Cl6 Re1 Tl2 [#225], bromine substituting for chlorine, 1 in every 24 substituted; DFT (PBEsol) (remark: not the ground state); net spin magnetic moment per cell 12 μB; maximum site-projected spin moment 1.874 μB
rutile magnesium fluoride, selenium substituting for fluorine, 1-in-16 doping, with -1% equibiaxial strain parallel to (001); DFT (r2SCAN); net spin magnetic moment per cell 1 μB; maximum site-projected spin moment 0.529 μB
Co2B2O5 [P-1], Cd substituting for Co (site 2 of 2), 1 in 8; DFT (PBEsol); net spin magnetic moment per cell 21 μB; maximum site-projected spin moment 2.532 μB
O8 P2 Sn1 Sr1 [#147], neutral hydrogen at an interstitial site, 36-atom simulation cell; DFT (PBEsol); net spin magnetic moment per cell 1 μB; maximum site-projected spin moment 0.250 μB
NaTaN2 [I-42d], neutral N vacancy, 32-atom cell; DFT (PBEsol); net spin magnetic moment per cell 1 μB; maximum site-projected spin moment 0.078 μB
CrNiF6 [R-3], Cl substituting for F, 1 in 24; SCAN+rVV10; net spin magnetic moment per cell 0.000 μB; maximum site-projected spin moment 2.074 μB
ordered Hg0.25Zn0.75S0.75Te0.25 [#156], phosphorus substituting for sulfur (next to 3 Hg and 1 Zn), 1 in every 12 substituted; r2SCAN+D3(BJ) (remark: doubtful: the moment doesn't fit the electron count, so bands are partly filled on this k-mesh); net spin magnetic moment per cell 0.556 μB; maximum site-projected spin moment 0.063 μB
silver chloride [#160], sulfur substituting for chlorine (site 2 of 3), 1 in every 12 substituted; DFT (r2SCAN); net spin magnetic moment per cell 0.937 μB; maximum site-projected spin moment 0.265 μB